{"formula": "bare Ru(0001) as against amorphous SiO₂ with 4.1 × 10¹⁴ OH/cm²", "case": "initial uptake of bis(cyclopentadienyl)ruthenium after the inhibitor butanal (100 Pa; a full layer wherever it stays), precursor partial pressure 10 Pa", "xc": "transition-state theory on optB88-vdW//r2SCAN+rVV10 (no better than guessing on published processes)", "remark": "r2SCAN+rVV10 missed its lab check on sticking probabilities; first steps on ideal surfaces, not a film's selectivity; one patch of a glass that a learned potential made; the slab has a lower form; this approach missed its lab check on selectivity; uptake on Ru(0001) may be too high", "log10 of the Ru(0001)/SiO₂ uptake rate ratio at 150 °C": -0.9, "log10 of the Ru(0001)/SiO₂ uptake rate ratio at 250 °C": -1.7, "log10 of the Ru(0001)/SiO₂ uptake rate ratio at 350 °C": -2.1}